Computed values

CuZnO2 (11-20) in #156, slab thickness = 6.4 Å | DFT-PBEsol | density of states within about 0.2 eV of the Fermi energy 0.617 states/eV per atom
LaPtGe in #109 | r2SCAN+SOC | density of states within about 0.2 eV of the Fermi energy 0.545 states/eV per atom